Within HISS, lead replacing aluminum (PbAl) in corundum (Al₂O₃) (net spin 1 μB at charge 0 and 0 μB at charge -1) (remark: such barriers missed their lab check, and real ones can be far lower) is found to have a classical barrier for electron capture at charge state 0 (configuration-coordinate diagram) of 1.47 eV, a Marcus-theory energy barrier to electron capture, initial charge 0 of 1.67 eV and a ΔE_b for h⁺ capture (Marcus), initial charge state -1 of 2.15 eV.
Within r2SCAN meta-GGA, Al on Si's site next to interstitial C in diamond cubic Si in Fd-3m (net spin 1 μB at charge 0 and 0 μB at charge -1, in a metastable form at charge 0) (remark: such barriers missed their lab check, and real ones can be far lower) is found to have a classical barrier for electron capture at charge state 0 (configuration-coordinate diagram) of 0.21 eV, a Marcus-theory energy barrier to electron capture, initial charge 0 of 0.19 eV and a ΔE_b for h⁺ capture (Marcus), initial charge state -1 of 0.38 eV.
Technetium replacing titanium (TcTi) in rutile TiO₂ (net spin 0 μB at charge +3 and 1 μB at charge +2) was studied in r2SCAN meta-GGA (remark: depends on the cell's size; such barriers missed their lab check, and real ones can be far lower), where its classical barrier for electron capture at charge state +3 (configuration-coordinate diagram) equals 0.20 eV and its Marcus-theory energy barrier to electron capture, initial charge +3 equals 0.20 eV.
Within HISS, ruthenium replacing titanium (RuTi) in antiferrodistortive TiSrO₃ (net spin 1 μB at charge -1 and 0 μB at charge -2) (remark: the carrier changes its orbital on the way; depends on the cell's size; may include a distortion of the host itself; from an extrapolated curve; such barriers missed their lab check, and real ones can be far lower) is found to have a classical hole capture barrier at charge -2 from the configuration coordinate diagram of 2.35 eV.
Within r2SCAN meta-GGA, aluminum replacing silicon neighboring arsenic replacing silicon (AlSi–AsSi) in low quartz (SiO₂) (net spin 1 μB at charge +1 and 0 μB at charge 0) (remark: from an extrapolated curve; such barriers missed their lab check, and real ones can be far lower) is found to have a classical hole capture barrier at charge 0 from the configuration coordinate diagram of 0.13 eV and a ΔE_b for h⁺ capture (Marcus), initial charge state 0 of 0.14 eV.
Within HSE06 hybrid DFT, a carbon interstitial (Cᵢ) in gallium arsenide (GaAs) (net spin 1 μB at charge +1 and 2 μB at charge 0, in a metastable form at charge +1) (remark: the spin is unsure; such barriers missed their lab check, and real ones can be far lower) is found to have a classical barrier for electron capture at charge state +1 (configuration-coordinate diagram) of 1.24 eV, a Marcus-theory energy barrier to electron capture, initial charge +1 of 1.64 eV, a classical hole capture barrier at charge 0 from the configuration coordinate diagram of 0.02 eV and a ΔE_b for h⁺ capture (Marcus), initial charge state 0 of 0.01 eV.
Selenium replacing oxygen (SeO) in baddeleyite (ZrO₂) (on the O site with 3 Zr neighbours at a mean 2.09 Å, net spin 0 μB at charge +8 and 1 μB at charge +7) was studied in HISS (remark: it has rearranged away from the named sites; one charge is never the lowest (negative U); an unsure charge correction; one vibration describes it poorly; from an extrapolated curve; such barriers missed their lab check, and real ones can be far lower), where its classical barrier for electron capture at charge state +8 (configuration-coordinate diagram) equals 1.81 eV.
Within r2SCAN meta-GGA, Bi on Zn's site in wurtzite ZnO in P63mc (net spin 0 μB at charge +3 and 1 μB at charge +2) (remark: one charge would lose its carrier to a band; such barriers missed their lab check, and real ones can be far lower) is found to have a classical barrier for electron capture at charge state +3 (configuration-coordinate diagram) of 0.84 eV and a classical hole capture barrier at charge +2 from the configuration coordinate diagram of 0.79 eV.
A sulfur vacancy (VS) in zinc-blende ZnS in No. 216 (net spin 0 μB at charge 0 and 1 μB at charge -1) was studied in HSE06 hybrid DFT (remark: such barriers missed their lab check, and real ones can be far lower), where its classical barrier for electron capture at charge state 0 (configuration-coordinate diagram) equals 0.09 eV.
Within HISS, carbon replacing silicon neighboring titanium replacing silicon (CSi–TiSi) in β-Si₃N₄ (net spin 0 μB at charge 0 and 1 μB at charge -1, in a metastable form at charge 0) (remark: from an extrapolated curve; such barriers missed their lab check, and real ones can be far lower) is found to have a classical barrier for electron capture at charge state 0 (configuration-coordinate diagram) of 2.27 eV.
Within HISS, yttrium replacing germanium (YGe) in rutile GeO₂ in No. 136 (net spin 2 μB at charge +1 and 1 μB at charge 0) (remark: such barriers missed their lab check, and real ones can be far lower) is found to have a classical hole capture barrier at charge 0 from the configuration coordinate diagram of 0.10 eV.
N on O's site in HfZrO4 in Pc (on the O site with 1 Hf + 2 Zr neighbours at a mean 2.11 Å, net spin 0 μB at charge +3 and 1 μB at charge +2, in a metastable form at charge +2) was studied in HSE06 hybrid DFT (remark: it has rearranged away from the named sites; a lower electronic state was found; the carrier changes its orbital on the way; one vibration describes it poorly; from an extrapolated curve; such barriers missed their lab check, and real ones can be far lower), where its classical barrier for electron capture at charge state +3 (configuration-coordinate diagram) equals 0.00 eV.
Within HSE06 hybrid DFT, aluminum replacing gallium neighboring iron replacing gallium (AlGa–FeGa) in gallium nitride (GaN) (net spin 5 μB at charge 0 and 4 μB at charge -1) (remark: such barriers missed their lab check, and real ones can be far lower) is found to have a classical barrier for electron capture at charge state 0 (configuration-coordinate diagram) of 0.00 eV, a Marcus-theory energy barrier to electron capture, initial charge 0 of 0.00 eV, a classical hole capture barrier at charge -1 from the configuration coordinate diagram of 2.09 eV and a ΔE_b for h⁺ capture (Marcus), initial charge state -1 of 2.09 eV.
Gold replacing indium (AuIn) in bixbyite In₂O₃ in No. 206 (on the In site with 6 O neighbours at a mean 2.18 Å, net spin 0 μB at charge +2 and 1 μB at charge +1) was studied in r2SCAN meta-GGA (remark: one charge is never the lowest (negative U); the host also self-traps holes; such barriers missed their lab check, and real ones can be far lower), where its classical hole capture barrier at charge +1 from the configuration coordinate diagram equals 0.02 eV.
Within r2SCAN meta-GGA, sulfur replacing oxygen neighboring an oxygen vacancy (SO–VO) in monoclinic HfO₂ in No. 14 (on the O site with 3 Hf neighbours at a mean 2.08 Å and the O site with 3 Hf neighbours at a mean 2.08 Å, net spin 0 μB at charge +2 and 1 μB at charge +1, in a metastable form at charge +1) (remark: it has rearranged away from the named sites; the host also self-traps holes; such barriers missed their lab check, and real ones can be far lower) is found to have a classical hole capture barrier at charge +1 from the configuration coordinate diagram of 1.39 eV and a ΔE_b for h⁺ capture (Marcus), initial charge state +1 of 1.65 eV.
Within r2SCAN meta-GGA, Be on C's site next to O on C's site in C in Fd-3m (net spin 1 μB at charge -1 and 0 μB at charge -2) (remark: such barriers missed their lab check, and real ones can be far lower) is found to have a classical barrier for electron capture at charge state -1 (configuration-coordinate diagram) of 0.04 eV and a Marcus-theory energy barrier to electron capture, initial charge -1 of 0.02 eV.